First-principles data

La4NSe2S (P2/m, No. 10); r²SCAN+rVV10; mean Bader atomic volume of lanthanum 22.5 Å3; mean Bader atomic volume of nitrogen 18.4 Å3; mean Bader atomic volume of selenium 32.0 Å3; mean Bader atomic volume of sulfur 26.6 Å3
Ca2Au4ZnSn3 (P-4m2); r2SCAN; mean Bader atomic volume of calcium 15.5 Å3; mean Bader atomic volume of gold 27.9 Å3; mean Bader atomic volume of zinc 16.6 Å3; mean Bader atomic volume of tin 23.7 Å3
Ga4Ti3Sc2 (P21/c, No. 14); r2SCAN; mean Bader atomic volume of scandium 12.3 Å3; mean Bader atomic volume of titanium 12.5 Å3; mean Bader atomic volume of gallium 24.8 Å3
NaK2BP2 (C2/m, No. 12); r²SCAN+rVV10; mean Bader atomic volume of potassium 23.3 Å3; mean Bader atomic volume of sodium 10.6 Å3; mean Bader atomic volume of boron 19.5 Å3; mean Bader atomic volume of phosphorus 40.8 Å3
C10H10AuN2O2S8 (P21/c, No. 14); r²SCAN+rVV10; mean Bader atomic volume of nitrogen 10.1 Å3; mean Bader atomic volume of hydrogen 5.0 Å3; mean Bader atomic volume of gold 21.8 Å3; mean Bader atomic volume of carbon 8.4 Å3; mean Bader atomic volume of oxygen 15.5 Å3; mean Bader atomic volume of sulfur 25.9 Å3
GaNaSi3O8 (P-1, No. 2); r2SCAN; mean Bader atomic volume of sodium 9.1 Å3; mean Bader atomic volume of gallium 8.8 Å3; mean Bader atomic volume of silicon 2.7 Å3; mean Bader atomic volume of oxygen 17.7 Å3
HgAg2F5 (C2/c, No. 15); r2SCAN; mean Bader atomic volume of silver 17.0 Å3; mean Bader atomic volume of mercury 18.7 Å3; mean Bader atomic volume of fluorine 13.5 Å3
C8H18N10S2 (P-1, No. 2); r²SCAN+rVV10; mean Bader atomic volume of carbon 9.2 Å3; mean Bader atomic volume of hydrogen 5.4 Å3; mean Bader atomic volume of nitrogen 13.6 Å3; mean Bader atomic volume of sulfur 17.4 Å3